DFT results

| Compound | Space group | Case | Functional | Remark | Result |
|---|---|---|---|---|---|
| a-In-Ga-O (cation ratio In:Ga = 1:5) | - | Ga atom (bonded to 4 O at 1.81 to 1.86 Å) (the lower in coupling of 2 such), defect-free, quenched sample 8 | LAK on r²SCAN geometries | such values missed their lab check; a learned potential made the glass | C_Q (e²qQ/h) of ⁷¹Ga 16.4 MHz |
| Os | P63/mmc, No. 194 | Mn in solid solution | RPBE on r²SCAN geometries | the same calculation in r2SCAN missed its lab check on differences between solutes | equilibrium activation energy for diffusion by the vacancy mechanism, relative to its most stable site 5.82 eV |